Simulation summary

Task: estimate the Boltzmann equation in r2SCAN result for RaNb2O3(PO4)2 (R-3c).
Answer: share of the lattice thermal conductivity that is tunnelling between modes at 300 K by the Boltzmann equation in r2SCAN 26.26 %, ratio of the lattice thermal conductivity in r2SCAN at 300 K in the best direction to that in the worst 1.44, lattice thermal conductivity in r2SCAN at 300 K in the worst direction 1.25 W/(m K), mean width of the phonons, as a share of their frequency, in r2SCAN at 300 K 3.4 % and mean lattice thermal conductivity at 300 K by the Boltzmann equation in r2SCAN 1.62 W/(m K)

Q: What does Boltzmann equation in r2SCAN+rVV10 give for BaTl2Te2 (R-3m, no. 166)?
A: The share of the lattice thermal conductivity that is tunnelling between modes at 300 K by the Boltzmann equation in r2SCAN is 12.00 %, the ratio of the best direction's lattice thermal conductivity to the worst's at 300 K by the Boltzmann equation in r2SCAN is 1.17, the lattice thermal conductivity in its worst direction at 300 K by the Boltzmann equation in r2SCAN is 1.04 W/(m K), the mean width of the phonons, as a share of their frequency, at 300 K by the Boltzmann equation in r2SCAN is 3.60 % and the mean lattice thermal conductivity in r2SCAN with dispersion forces at 300 K is 1.2 W/(m K).

Q: What does Boltzmann equation in r2SCAN give for SnBe2GeP4 (I-4, no. 82)?
A: The share of the lattice thermal conductivity that is tunnelling between modes at 300 K by the Boltzmann equation in r2SCAN is 0.15 %, the ratio of the best direction's lattice thermal conductivity to the worst's at 300 K by the Boltzmann equation in r2SCAN is 1.16, the lattice thermal conductivity in its worst direction at 300 K by the Boltzmann equation in r2SCAN is 35.73 W/(m K), the mean width of the phonons, as a share of their frequency, at 300 K by the Boltzmann equation in r2SCAN is 0.26 % and the mean lattice thermal conductivity at 300 K by the Boltzmann equation in r2SCAN is 39.44 W/(m K).

Task: estimate the Boltzmann equation in r2SCAN result for spinel Cr2MnO4.
Answer: share of the lattice thermal conductivity that is tunnelling between modes at 300 K by the Boltzmann equation in r2SCAN 2.00 % and mean width of the phonons, as a share of their frequency, in r2SCAN at 300 K 0.6 %

Q: What does Boltzmann equation in r2SCAN give for pyrite-type ZnSe2?
A: The share of the lattice thermal conductivity that is tunnelling between modes at 300 K by the Boltzmann equation in r2SCAN is 21.00 %, the ratio of the best direction's lattice thermal conductivity to the worst's at 300 K by the Boltzmann equation in r2SCAN is 1.00, the lattice thermal conductivity in its worst direction at 300 K by the Boltzmann equation in r2SCAN is 1.43 W/(m K), the mean width of the phonons, as a share of their frequency, at 300 K by the Boltzmann equation in r2SCAN is 5.60 %, the mean lattice thermal conductivity at 300 K by the Boltzmann equation in r2SCAN is 1.43 W/(m K) and the mean lattice thermal conductivity in r2SCAN at 300 K in grains of 20 nm is 0.9 W/(m K).

Q: What does Boltzmann equation in r2SCAN give for Mn2LuO5 (Pbam, no. 55)?
A: The share of the lattice thermal conductivity that is tunnelling between modes at 300 K by the Boltzmann equation in r2SCAN is 5.65 % and the mean width of the phonons, as a share of their frequency, at 300 K by the Boltzmann equation in r2SCAN is 1.42 %.

Q: What does Boltzmann equation in r2SCAN give for alpha-rhombohedral B?
A: The share of the lattice thermal conductivity that is tunnelling between modes at 300 K by the Boltzmann equation in r2SCAN is 0.33 %, the ratio of the best direction's lattice thermal conductivity to the worst's at 300 K by the Boltzmann equation in r2SCAN is 1.94, the lattice thermal conductivity in its worst direction at 300 K by the Boltzmann equation in r2SCAN is 88.76 W/(m K), the mean width of the phonons, as a share of their frequency, at 300 K by the Boltzmann equation in r2SCAN is 0.22 % and the mean lattice thermal conductivity in r2SCAN at 300 K is 116.51 W/(m K).
In experiments on B (β-B, R-3m), the thermal conductivity is 27 W/(m K).

Q: What does Boltzmann equation in r2SCAN give for K2TeS3 (P21/c, no. 14)?
A: The share of the lattice thermal conductivity that is tunnelling between modes at 300 K by the Boltzmann equation in r2SCAN is 26.78 %, the ratio of the best direction's lattice thermal conductivity to the worst's at 300 K by the Boltzmann equation in r2SCAN is 1.67, the lattice thermal conductivity in its worst direction at 300 K by the Boltzmann equation in r2SCAN is 0.48 W/(m K), the mean width of the phonons, as a share of their frequency, at 300 K by the Boltzmann equation in r2SCAN is 5.18 % and the mean lattice thermal conductivity in r2SCAN at 300 K is 0.60 W/(m K).

Q: What does Boltzmann equation in r2SCAN give for delafossite GaCuO2?
A: The share of the lattice thermal conductivity that is tunnelling between modes at 300 K by the Boltzmann equation in r2SCAN is 0.48 %, the ratio of the lattice thermal conductivity in r2SCAN at 300 K in the best direction to that in the worst is 1.8, the lattice thermal conductivity in r2SCAN at 300 K in the worst direction is 23.43 W/(m K), the mean width of the phonons, as a share of their frequency, in r2SCAN at 300 K is 1.7 % and the mean lattice thermal conductivity at 300 K by the Boltzmann equation in r2SCAN is 29.69 W/(m K).

Q: What does Boltzmann equation in r2SCAN give for La3AlO6 (Cmc21)?
A: The share of the lattice thermal conductivity that is tunnelling between modes at 300 K by the Boltzmann equation in r2SCAN is 12.95 %, the ratio of the best direction's lattice thermal conductivity to the worst's at 300 K by the Boltzmann equation in r2SCAN is 1.69, the lattice thermal conductivity in r2SCAN at 300 K in the worst direction is 2.25 W/(m K), the mean width of the phonons, as a share of their frequency, at 300 K by the Boltzmann equation in r2SCAN is 2.50 % and the mean lattice thermal conductivity at 300 K by the Boltzmann equation in r2SCAN is 2.97 W/(m K).

Task: estimate the Boltzmann equation in r2SCAN result for wolframite NbInO4.
Answer: share of the lattice thermal conductivity that is tunnelling between modes at 300 K by the Boltzmann equation in r2SCAN 3.95 %, ratio of the best direction's lattice thermal conductivity to the worst's at 300 K by the Boltzmann equation in r2SCAN 1.80, lattice thermal conductivity in r2SCAN at 300 K in the worst direction 6.80 W/(m K), mean width of the phonons, as a share of their frequency, at 300 K by the Boltzmann equation in r2SCAN 1.73 % and mean lattice thermal conductivity at 300 K by the Boltzmann equation in r2SCAN 9.75 W/(m K)

Task: estimate the Boltzmann equation in r2SCAN result for Sr3GeN3 (R-3, no. 148).
Answer: share of the lattice thermal conductivity that is tunnelling between modes at 300 K by the Boltzmann equation in r2SCAN 5.21 %, ratio of the best direction's lattice thermal conductivity to the worst's at 300 K by the Boltzmann equation in r2SCAN 1.13, lattice thermal conductivity in its worst direction at 300 K by the Boltzmann equation in r2SCAN 4.39 W/(m K), mean width of the phonons, as a share of their frequency, at 300 K by the Boltzmann equation in r2SCAN 1.98 % and mean lattice thermal conductivity in r2SCAN at 300 K 4.76 W/(m K)